Cs2SnCdI6 in P4/m, tetragonal, +1.5% biaxial strain in (100), no Poisson relaxation
functional: AM05
calculated minimum direct band gap: 1.470 eV

HfZrTi2O8 in C222, +2% biaxial strain in the (100) plane
functional: vdW-DF
calculated minimum direct band gap: 2.129 eV

NaPF6 in Fm-3m, cubic
functional: AM05
calculated minimum direct band gap: 7.170 eV

GeSiS2Se2 in C2, +1% uniaxial strain along [001], other dimensions held
functional: DFT-PBEsol
calculated minimum direct band gap: 1.499 eV